r²SCAN gives the Σ5 (210)[001] symmetric tilt grain boundary in fcc Al (pulled along its normal at 0 K with the lateral lattice held, 32-site bicrystal 4.0 Å across at its narrowest with boundaries 15 Å apart, 450 eV cutoff, strain counted from the clean bicrystal's length) a distance between the Al-Al neighbours that the load stretches most (at 0% strain) of 3.04 Å and a r_void (largest void, to the closest nucleus) at 0% applied strain of 2.3 angstrom.